DFT results

At the MS2 level, Cs2NaRhF6 in Fm-3m shows an energy of formation of -2.38 eV per atom. At the rev-vdW-DF2 level, trigonal S$_{2}$Se$_{4}$V$_{2}$W in P3m1, #156 (FM) shows an energy of formation of -0.78 eV per atom. According to HSE06+D3(BJ), rhombohedral Bi$_{2}$S$_{2}$Se in R3m, #160 has an energy of formation of -0.46 eV per atom. According to r²SCAN, trigonal HgMg$_{2}$S$_{2}$Te in P3m1, #156 has an energy of formation of -1.00 eV per atom. At the PET-OMat-S (machine-learned potential) level, trigonal ordered Hf$_{0.5}$Zr$_{1.5}$PbAs in P$\bar{3}$m1, #164 (P$\bar{3}$m1 atomic arrangement with 0% mixed pairs) shows an energy of formation of -0.62 eV per atom. At the optPBE-vdW level, C11H20N2O3 in P1 (remark: doubtful: it includes the strain energy of another functional's geometry) shows an energy of formation of -0.33 eV per atom. When AgBiSe2 (P-3m1) is measured, the formation enthalpy is -94.1 kJ/mol (298 K, EMF). According to RPA@r²SCAN, rhombohedral silver bismuth selenide has an energy of formation of -0.30 eV per atom. At the MACE-MPA-0 (machine-learned potential) level, CuHgScTe3 in Cm shows an energy of formation of -0.48 eV per atom. At the revTPSS level, tetragonal Ba$_{5}$OSb$_{2}$Se in P4/mmm, #123 (remark: doubtful: it includes the strain energy of another functional's geometry) shows an energy of formation of -1.69 eV per atom. At the HSE06+D3(BJ) level, monoclinic Ge$_{6}$H$_{22}$N$_{2}$O$_{6}$P$_{2}$ in P2$_{1}$/c, #14 (remark: doubtful: it includes the strain energy of another functional's geometry) shows an energy of formation of -0.50 eV per atom. At the SevenNet-l3i5 (machine-learned potential) level, monoclinic AsPRu in P2/m, #10 shows an energy of formation of -0.47 eV per atom. According to LDA, tetragonal Co$_{3}$Ni$_{2}$Pt$_{6}$Rh in I4/mmm, #139 (remark: doubtful: it includes the strain energy of another functional's geometry) has an energy of formation of -0.04 eV per atom. At the r²SCAN level, CaLuCuS3 in Cmcm shows an energy of formation of -1.88 eV per atom. At the PBEsol level, tetragonal CrGaNi$_{2}$ in P4/mmm, #123 shows an energy of formation of -0.12 eV per atom. According to r²SCAN+rVV10, trigonal C$_{2}$In$_{2}$VZr$_{3}$ in P3m1, #156 has an energy of formation of -0.72 eV per atom. According to OFR2, triclinic AgAuGa$_{2}$Te$_{8}$ in P$\bar{1}$, #2 (remark: doubtful: it includes the strain energy of another functional's geometry) has an energy of formation of -0.09 eV per atom. At the MS-PBEl level, CaAs in F-43m shows an energy of formation of -0.24 eV per atom. According to PBEsol, Ga2Al3BAs6 in Cm has an energy of formation of -0.22 eV per atom. According to PBEsol, monoclinic Au$_{2}$InPd$_{7}$Sn$_{2}$ in Cm, #8 has an energy of formation of -0.36 eV per atom. At the LDA level, ZnTiCl6 in R-3 (remark: doubtful: it includes the strain energy of another functional's geometry) shows an energy of formation of -1.53 eV per atom. At the PBEsol level, monoclinic C$_{3}$In$_{2}$N$_{6}$ in C2/m, #12 shows an energy of formation of 0.12 eV per atom. At the RPA@PBEsol level, D022 Pd$_{3}$V (remark: not the ground state; doubtful: it includes the strain energy of another functional's geometry) shows an energy of formation of -0.31 eV per atom. According to PET-MAD-S 1.6 (machine-learned potential), ThSi2-type YSi2 in I41/amd has an energy of formation of -0.57 eV per atom. According to vdW-DF3-opt1, NbMo2Te6 in P-6m2 has an energy of formation of -0.28 eV per atom.